First-principles data

CH3O adsorbed on Rh(211) precovered with 9.4 CO per nm², 1.07 nm² cell
functional: rev-vdW-DF2
shortest bond from adsorbate O to surface Rh: 2.04 Å
C-H bond length within the adsorbate: 1.10 Å
C-O bond length within the adsorbate: 1.44 Å